ThCs2I2Br4 (C2/m) by BLYP+SOC (remark: doubtful: it includes the strain energy of another functional's geometry) -> ΔH_mix relative to Cs2ThI6 (P-3m1) and Cs2ThBr6 (P-3m1) -0.030 meV atom⁻¹